{"formula": "wurtzite gallium mononitride", "case": "F_i–F_i center, charge -1, spin 1/2, about Cs symmetry, nucleus: N with 4 Ga at 1.92 to 1.97 Å, 2.69 Å from the atom with the most spin, mean of 2 alike", "xc": "r²SCAN on HSE06 geometries", "remark": "in a test radical the isotropic part was over 25% off the all-electron value", "isotropic hyperfine parameter A_iso of ¹⁴N [MHz]": 10.4, "axial part b of the ¹⁴N hyperfine interaction (A∥ = a_iso + 2b) [MHz]": 2.99}
{"formula": "beta-trisilicon tetranitride", "sg": "P63/m, No. 176", "case": "V_N–P_Si center, charge +1, spin 1/2, on the N site with 3 Si at a mean 1.74 Å, about C1 symmetry, nucleus: N with 1 P at 1.68 Å and 2 Si at 1.76 to 1.77 Å, 1.68 Å from the atom with the most spin", "xc": "PBEsol on HSE06 geometries", "remark": "this charge is never the stable one", "isotropic hyperfine parameter A_iso of ¹⁴N [MHz]": 10.1, "axial part b of the ¹⁴N hyperfine interaction (A∥ = a_iso + 2b) [MHz]": 4.21, "¹⁴N nuclear quadrupole coupling constant [MHz]": -2.58, "site spin magnetisation (Voronoi-cell integration) [electrons]": 0.077}
{"formula": "Si2N2O (disilicon dinitride oxide)", "sg": "Cmc21, No. 36", "case": "V_Si–V_O center, charge 0, spin 1, about C1 symmetry, nucleus: N with 2 Si at 1.69 Å, with the most spin", "xc": "PBEsol on HSE06 geometries", "remark": "the ground state is unsure", "isotropic hyperfine parameter A_iso of ¹⁴N [MHz]": 18.3, "axial part b of the ¹⁴N hyperfine interaction (A∥ = a_iso + 2b) [MHz]": 15.2, "¹⁴N nuclear quadrupole coupling constant [MHz]": 4.25, "site spin magnetisation (Voronoi-cell integration) [electrons]": 0.659}
{"formula": "wurtzite aluminium nitride", "case": "point defect Al_N, charge 0, spin 1, about C3v symmetry, nucleus: N with 4 Al at 1.85 to 1.90 Å, 3.1 Å from the atom with the most spin, mean of 3 alike", "xc": "HSE", "isotropic hyperfine parameter A_iso of ¹⁴N [MHz]": 1.24, "axial part b of the ¹⁴N hyperfine interaction (A∥ = a_iso + 2b) [MHz]": 0.40, "¹⁴N nuclear quadrupole coupling constant [MHz]": -0.88, "asymmetry parameter of the electric-field-gradient (EFG) tensor": 0.61, "site spin magnetisation (Voronoi-cell integration) [electrons]": 0.015, "atomic s spin population ρs (PAW sphere) [electrons]": 0.001}